bare, unpassivated (001) surface of the C54 polymorph of TiSi2, S atom (bonded to Si and Ti of the surface) of reacted SO2 (split into 2 × O (on Si and Ti) and S (on Si and Ti)), at a coverage of 0.64/nm² / PBEsol ΔSCF on r2SCAN+rVV10 geometries (remark: not checked against measurements; the thin slab distorts; the surface is metastable, as it has a lower form; other products may be lower) / XPS chemical shift of S 2p3/2 vs. S bonded to 2 O in SO2(g) (adsorbate-free surface work function added): -9.78 eV
bare, unpassivated (-111) surface of the monoclinic polymorph of HfO2, S atom (in F3S; bonded to 3 F, and to O of the surface) of reacted SF4 (split into F3S (on Hf and O) and F (on Hf)), at a coverage of 0.76/nm² / PBEsol ΔSCF on r2SCAN+rVV10 geometries (remark: not checked against measurements; other products may be lower; less sure, as electrons probably drifted into a level that the hole pulls down) / E_B(S 2p3/2) − E_B(S 2p3/2 of S bonded to 4 F in gas-phase SF4): -2.82 eV